With the RPA on the rivals' mixture (on r2SCAN's orbitals), we obtain for Rh3Te8 [R-3] an energy above the rivals' mixture by the RPA of -31 meV per atom. With the RPA on the rivals' mixture (on r2SCAN's orbitals), we obtain for Hg2ZnS3 [Cmc21] an energy above the rivals' mixture by the RPA of 33 meV per atom.